Crystal	Space group	Theory	Atomic volume [Å³ per atom]
ordered Mg0.25Zn0.75O	R3m, rhombohedral	r²SCAN	11.8